DFT-PBEsol gives a neutral Al monovacancy (V(Al)) (11-fold site) in Pt₂Al₃ (P-3m1) (-0.8% biaxial strain in the (0001) plane, 45-atom supercell) a density of states within about 0.4 eV of the Fermi energy of 0.229 states/eV per atom.
DFT-r2SCAN gives ordered CsYHgSe₁.₅S₁.₅ (Cm) (remark: doubtful) a direction-averaged hole mass mh (harmonic mean) of 0.556 m0.
DFT-PBEsol predicts that ordered Ge₀.₇₅Si₀.₂₅O₂ (C2/m) has a V/N of 9.0 Å³ per atom.
DFT-PBEsol gives the (11-20) surface of In2CS (R3m) (3.8 Å film) a conduction band minimum below the vacuum level of 4.17 eV.
SevenNet-l3i5 (machine-learned potential) predicts that the Li3N-type sodium nitride(11-20) surface (8.9 Å thick layer) has a γ_surf of 0.22 J m⁻².
DFT-PBEsol predicts that the (001) facet of frohbergite (iron ditelluride) (5.8 Å thick layer) (remark: doubtful: it includes the strain energy of another functional's geometry) has a γ_surf of 1.18 J m⁻².
DFT-PBE gives the matlockite-type barium hydride chloride(100) surface (4.4 Å thick layer) an ionization potential (IP) of 5.66 eV.
r2SCAN+rVV10 gives substitutional Cd on the Al site (Cd(Al)) in LaYAl₂O₆ (R32) (substitution level 1/8) an energy of substitution of 8.61 eV.